DFT-r2SCAN predicts that MgTiNb2 in P63/mmc, hexagonal (remark: the magnetic order is undecided) has a largest atomic moment of 0.44 μB, a magnetisation of 0.00 T, a size of the spin polarisation at Fermi level of 0.00 % and a lead of parallel spins over the best other order of -1 meV per magnetic atom. r²SCAN+rVV10 predicts that CuAu-I InAlAs2 has a formation energy of -0.5 eV/atom.